r2SCAN+rVV10 gives one NH3 molecule in amorphous phase of GeSe2 (at the limiting aperture of a single model cell, centered 2.56 Å from the closest atom of the undeformed glass, with a nearest contact of 2.45 Å from diffusant H to network Se) (remark: not checked against measurements; a learned potential made the glass; a lower path may be missing) a permeation energy barrier ΔE_perm (top of the easiest pathway through the glass, with the free gas as zero) of 0.16 eV, an ETS − E_min for diffusion (TS: highest point of the easiest path through the glass, min: lowest-energy site) of 0.78 eV and a ZPE correction to the activation energy of permeation of 0.08 eV.
HSE06 hybrid DFT predicts that a Ge dangling bond (backed by three O) with P in place of the Ge near the interface of GeO2 on Ge(001) (at a depth of 3.6 Å in amorphous GeO2 from interface 2) (remark: one site in one model; one charge is only metastable; this method missed its lab check) has a +1/0 trap level above the germanium valence band edge of -0.80 eV.
r2SCAN on HSE06 geometries gives palladium incorporated on the gallium sublattice in GaN (gallium nitride) (charge +1, spin 1, about C3v symmetry, nucleus: Ga with 4 N at 1.93 to 2.00 Å, 3.23 Å from the atom with the most spin, mean of 3 alike) an e²qQ/h for ⁶⁹Ga of 16.2 MHz and a Voronoi atomic spin population ρ of 0.005 electrons.
optB88-vdW//rev-vdW-DF2 predicts that SiH3N(CH3)2 adsorbed on Si-terminated PtSi(011) (axes b < a < c) precovered with 3.8 CH2CHCH2 per nm² (lateral cell area: 1.58 nm²) (remark: the same calculation in rev-vdW-DF2 missed its lab check on clean surfaces) has an adsorption energy (negative values indicate binding) of -0.61 eV.
LAK on r2SCAN geometries predicts that an O atom (bonded to 2 In and 1 Zn; 3.61 Å from the defect) at an O vacancy with one H 2.6 Å away (charge -1; as H on metal; the missing O was bonded to 2 In and 1 Zn; the metals nearest to the vacant site are In at 1.5 Å, In at 1.9 Å, Zn at 3.3 Å, Zn at 3.4 Å and Zn at 3.5 Å) in amorphous InGaZnO4 of low density (5.53 g/cm³) (remark: such values missed their lab check; a learned potential made the glass; the structure isn't a minimum in HSE06; metals trap two of the electrons, and in HSE06 such forms are almost never as stable as charge +1) has a ¹⁷O quadrupolar coupling constant C_Q of 4.94 MHz.
HSE06 hybrid DFT predicts that magnesium incorporated on the gallium sublattice complexed with tin incorporated on the gallium sublattice in monoclinic gallium oxide (ground-state structure at each charge state q) (remark: not checked against measurements) has a V_rel (q = 0) of 8.8 Å³, a biaxial strain coefficient of the formation energy, (001) plane, tensile strain positive, charge state q = 0 of -142 meV/% and a dE_f/dε (uniaxial stress ∥ [100], tensile ε > 0, q = 0) of -33 meV/%.
r2SCAN+rVV10//rev-vdW-DF2 gives the loss of one O atom from adsorbed HCOOH to the Mo(321) surface, leaving CHOH* and O*, at a (CH3)3CN precoverage of 3.0 per nm² (lateral cell area: 1.67 nm²) (remark: the same calculation in rev-vdW-DF2 missed its lab check on clean surfaces' barriers; the layer has a lower arrangement that the search missed; counts from the reactant's rearranged layer; the search may have missed a lower arrangement of the layer; the clean surface's cell may differ in width) a transition-state energy relative to that on the clean surface, both referenced to the gas phase of 0.24 eV.
PBE0-D3(BJ)/SMD//B3LYP-D4 predicts that water-induced Si-C bond scission in the Si(OH)3-CH2Si(OH)3 cluster model of SiC or SiCO in aqueous solution (neat H₂O, associative path, 3 added explicit H₂O) (remark: this method missed its lab check; the change with temperature is unreliable) has a log10 k (Eyring, per bond, k in s⁻¹, 80 °C, pure water) of -13.0 and a log10 k (Eyring, per bond, k in s⁻¹, 160 °C, pure water) of -10.1.
rev-vdW-DF2//r2SCAN+rVV10 predicts that the reaction Ga(C2H5)3(g) → Ga(C2H5)2* + C2H5* (dissociative adsorption) at the two atoms of one dimer (bare As and bare As) on clean InAs(001)-β2(2×4) (topmost dimer, cell area 2.96 nm²) (remark: not checked against measurements) has a precursor-state adsorption energy before reaction (negative = bound) of -0.80 eV and an energy of the product relative to the separated reactants of -1.42 eV.
LAK on r2SCAN geometries predicts that an In atom (with a share of the trapped electrons; neighbours O at 2.07, 2.12, 2.21 and 2.25 Å; nearest metal Zn at 2.87 Å; 2.32 Å from the defect) at an O vacancy holding one H (charge -1; as H on metal; the missing O was bonded to 3 In and 1 Zn; nearest metals In at 2.2 Å, In at 2.2 Å, Zn at 2.3 Å, In at 2.3 Å and In at 3.1 Å) in In-Zn-O in the amorphous phase (In:Zn at. ratio 1:2) (remark: such values missed their lab check, which had only other elements; a learned potential made the glass; it may ionize in a larger cell; metals trap two of the electrons, and in HSE06 such forms are almost never as stable as charge +1) has a ¹¹⁵In NMR quadrupolar coupling parameter C_Q of -198 MHz and an EFG asymmetry parameter η of 0.67.
HSE06 hybrid DFT gives barium incorporated on the strontium sublattice in orthorhombic strontium bismuth tantalate in Cmc2_1, no. 36 (chemical potentials referenced to the elemental phases) (remark: not checked against measurements) a midgap formation energy of 0.52 eV, an energetically most favorable charge state, Fermi level halfway between VBM and CBM of 0.00 e and an E_form at the VBM (q = 0) of 0.52 eV.
RPBE on rescaled r2SCAN geometries predicts that a free-standing 1.13 nm thick (10-11) film of NbSi2 in P6222 (29 atomic layers, both faces Si-terminated and cut 0.67 Å above the next Si layer) (remark: partly reconstructed from the ideal cut) has a Fermi-level DOS per atom of 0.354 states/(eV atom).
PBEsol on r2SCAN geometries gives Ta-site Bi in amorphous Ta50N32O18 (average over sites) (remark: not checked against measurements; a learned potential made the glass; some hops end in hardly any well; some hops differ from the host atom's; only 2 sites gave a value; sites were chosen for an easy hop of the host's atom) a difference in vacancy-mediated diffusion activation energy from Ta self-diffusion, taken as barrier difference less vacancy binding energy of -1.16 eV.
r2SCAN with HSE06 band edges predicts that yttrium incorporated on the niobium sublattice in ζ-niobium pentoxide (remark: a further charge may be stable) has a q_max (stable charge states) of 0.00 e and a q_min (lowest stable charge state) of -2 e.
r2SCAN on r2SCAN+rVV10 geometries predicts that a surface F atom (bonded to Al; 0.1 Å below the adsorbate-free surface's top heavy atom; one of 5 alike) beside intact adsorbed pyridine on partially F-terminated AlN(0001) (three F to every four top Al atoms) (surface coverage 1.00 nm⁻²) (remark: the slab has an unscreened polarization field; a bond of the surface opens) has an initial-state Bader charge of F (no core hole) of -0.85 e, a Bader charge of F with the core hole (hole charge included) of -0.01 e and an initial-state F 1s CLS range over like atoms (max − min) of 0.49 eV.
r2SCAN meta-GGA gives an extra C atom in amorphous Ta50N32O18 (in one cell, at the most stable site, with nearby atoms Ta 2.09, Ta 2.10, Ta 2.20, Ta 2.21, Ta 2.22, Ta 2.27 Å away, without zero-point energy) (remark: not checked against measurements; a most stable site has a host atom moved to another place, and a lower one may have been missed; a learned potential made the glass) a solution energy at the most stable site per atom, relative to diamond of -1.28 eV.
GGA-PBEsol gives palladium hopping between interstitial positions in anatase titanium dioxide (path: the lowest for long-range travel, charge +2) (remark: not checked against measurements) a barrier height for migration of 1.27 eV, a migration volume ΔVm = ∂Em/∂P of 3.8 Å³, a strain derivative of the migration barrier for biaxial strain in the (001) plane (tensile positive) of 11 meV/%, a minimum strain derivative of the migration barrier over orientations, uniaxial stress along [100] (tensile strain positive) of -59 meV/% and a largest (most positive) strain coefficient of the migration energy among orientations, under uniaxial tension along [100] of 68 meV/%.
r2SCAN+rVV10 gives the reaction Ti(NMe2)4 → Ti(NMe2)3* + NMe2* (dissociative adsorption) on bare (-111) surface of monoclinic ZrO2 (lateral cell size 1.33 nm²) a zero-point energy correction to the activation barrier from the adsorbed state of -0.01 eV, a zero-point energy correction to the transition-state energy relative to the separated reactants of -0.02 eV, a zero-point energy correction to the adsorption energy before reaction of -0.01 eV and a zero-point-energy change from the separated reactants to the product of -0.01 eV.
r2SCAN meta-GGA gives a Zn atom (bonded to 4 O; 3.78 Å from the defect) at an O vacancy (charge +2; the missing O was bonded to 1 In, 1 Ga and 2 Zn; nearest metals Zn at 2.1 Å, Zn at 2.3 Å, In at 2.4 Å, Ga at 2.4 Å and Zn at 3.3 Å) in amorphous multicomponent oxide with In, Ga and Zn cations in a mole ratio of 2:1:3 (remark: not checked against measurements; a learned potential made the glass; without the cell's charged background, about 0.2 eV higher per unit of positive charge; with the core hole its sign may differ) a ΔEB(Zn 1s, initial state) with respect to the pristine-film Zn average of -0.01 eV and an initial-state Zn 1s core-level shift (CLS) from the same atom's binding energy in the pristine structure of 0.26 eV.
ωB97X-D3(BJ) gives the gas-phase ligand exchange Ti(CH3CH(CH3)O)4 + Si2H6 → TiH(CH3CH(CH3)O)3 + CH3CH(CH3)OSiH2SiH3 a distance between the newly bonded Ti and H atoms in the first product of 1.70 Å, a MBO of the newly formed Ti–H bond in product 1 of 0.95, a Hirshfeld charge of Ti in the first product of 0.54 e, a Si-O bond length in the second product (bond formed by the reaction) of 1.65 Å, a Mayer bond index for the Si-O bond formed in the second product of 1.14 and a Hirshfeld (stockholder) charge on the reaction-centre Si of the second product of 0.29 e.
r2SCAN on HSE06 geometries gives chromium incorporated on the titanium sublattice in tetragonal strontium titanate (charge +1, spin 1/2, about C1 symmetry, nucleus: Ti with 6 O at 1.83 to 2.09 Å, 3.94 Å from the atom with the most spin) (remark: some of the distortion may be the host's own) a Voronoi atomic spin population ρ of 0.002 electrons.
HSE06 ΔSCF on HSE06+D3(BJ) geometries gives a Hf atom (bonded to 5 O at 2.00 to 2.08 Å and 1 H at 2.20 Å; bonded to the added H; 3.4 Å into the amorphous HfO2 from the interface) at an O vacancy with added H (charge +1; 1.9 Å into the amorphous HfO2 from the interface) in a stack of a-HfO2/ML-WSe2 (remark: atoms' shifts narrowly missed their lab check; one small model of the interface; the frozen core made Hf's shifts 21% too large in test molecules) a Hf 4f CLS vs. mean BE inside defect-free a-HfO2 of 0.15 eV.
r2SCAN meta-GGA predicts that Pt on Si's site in 4H-SiC in P63mc (4H polytype, charge +2, on the Si site with 4 C at 1.89 to 1.90 Å, atom: Si with 4 C at 1.87 to 1.91 Å, 3.1 Å from the defect) has a ground-state partial charge on silicon from Bader analysis of 2.71 e and a Si Bader charge variation ΔQ with respect to the perfect lattice of -0.02 e.
DLPNO-CCSD(T)/CBS//B3LYP-D4 plus ωB97M-V/SMD solvation gives the oxidation by aqueous H2O2 of the Si–Si bond in silicon modeled as a SiF3–SiH2SiH3 cluster (extra explicit H2O: 3, etchant: 1 mol/L, reaction type: multistep oxidation) (remark: this method missed its lab check; in ωB97M-V/SMD it lies below a neighboring minimum, so is no barrier from that side) a G_rel of the 2nd TS (H transfer, 25 °C, reference: reactants at infinite separation) of 41.3 kJ/mol.
RPBE//r2SCAN+rVV10 predicts that the reaction Ge2H5* → GeH2* + GeH3* (decomposition of an adsorbed fragment; the group's GeH3 moves to a surface Si atom that is bonded to its site, and its Ge atom bonds to a surface Si atom that is bonded to its site) at neighbouring atoms of two dimers in one row (Si-Ge2H5 and Si-H) on otherwise bare Si(001)-(2×1) (lateral cell area of 2.36 nm²) (remark: not checked against measurements; a state with two lone dangling bonds may have a lower, spin-polarized form; other bonds change too; the reference surface relaxed to a lower form) has a reaction energy (ΔE_rxn) of 0.25 eV.
r2SCAN+rVV10 gives one lead atom on free-standing monolayer 1H-MoTe2 with one molybdenum vacancy (remark: not checked against measurements; a trap on the path costs more to leave; leaving the opening costs more) an activation energy for penetration of the sheet from the site where it lands of 1.02 eV.
PBEsol on HSE06 geometries gives germanium incorporated on the aluminum sublattice complexed with hafnium incorporated on the aluminum sublattice in alpha-alumina (charge +1, spin 1/2, about C3 symmetry, nucleus: Al with 6 O at 1.81 to 2.03 Å, 3.77 Å from the atom with the most spin, mean of 3 alike) (remark: this charge is never the stable one) a ²⁷Al quadrupolar coupling constant of 3.48 MHz and a Voronoi atomic spin population ρ of 0.003 electrons.
RPBE//r2SCAN+rVV10 predicts that the ligand transfer F* + SiCl3(CH3) → Cl* + SiFCl2(CH3), which hands Cl to a top Hf atom (originally bonded to 6 F) on amorphous-phase HfF4 (A = 1.39 nm² per surface cell) (remark: not checked against measurements; one site of one small amorphous model) has an adsorption energy of the unreacted molecule (negative = exothermic) of 0.30 eV, a ΔE (separated reactants → separated products) of -0.12 eV, a reaction energy before product desorption, relative to the separated reactants of 0.38 eV and an E_des(product) of -0.50 eV.
binary-encounter-Bethe (BEB) theory on G0W0 levels//ωB97X-D3(BJ) predicts that gaseous COF2 (name: carbonyl fluoride) (remark: not checked against measurements) has a total electron impact ionisation cross-section at 200 eV of 4.69 Å², a total electron impact ionisation cross-section at 500 eV of 3.12 Å² and a total electron impact ionisation cross-section at 1000 eV of 1.99 Å².
LDA on r2SCAN+rVV10 geometries predicts that a wurtzite AlN(0001) film sandwiched between two Ag(001) electrodes under short-circuit boundary conditions (8 cation layers, fcc silver pseudomorphic to the film, single ferroelectric domain, abrupt junctions) (remark: not checked against measurements; the electrode is strained by up to 7.0%; an electrode reconstructed) has a normal component of the electric field within the film (negative if directed against the polarisation) of -8.0 MV/cm.
RPBE//rev-vdW-DF2 predicts that the reaction Pt(CH3)2(cod)* + O* → Pt(CH2)(CH3)(cod)* + OH* on Pt(111) (cod: 1,5-cyclooctadiene) (remark: this method puts whole depositions too far uphill; an adsorbate's ring lies on the surface, and has nearly left its metal) has a ΔEr (each adsorbed species calculated separately) of 0.01 eV.
r2SCAN+rVV10 gives the reaction O-AlMeCl* + H2O → O-AlCl(OH)* + CH4 (co-reactant's ligand exchange; following O-H* + AlMe2Cl → O-AlMeCl* + CH4; the grafted Al is bonded to one O and one OH of the surface) on OH-functionalized amorphous HfO2 (6.7 groups/nm²) (lateral cell size 1.19 nm²) (remark: this method missed its lab check on barriers; one patch of a glass that a learned potential made; the barrier may be largely the molecule's release from another site) an activation energy Ea measured from the adsorbed state of 0.92 eV, a saddle-point energy relative to the reactant asymptote of 0.09 eV and a reverse activation energy relative to the adsorbed products of 2.24 eV.